{"compound": "CuTlS2", "space_group": "P-4m2", "method": "r²SCAN", "bulk modulus [GPa]": 64}
{"compound": "Na₂TiN₂", "space_group": "P3̄m1, No. 164", "method": "HSE", "elastic constant C33 [GPa]": 28.63, "elastic constant C44 [GPa]": 1.00, "Poisson's ratio (Hill average)": 0.291}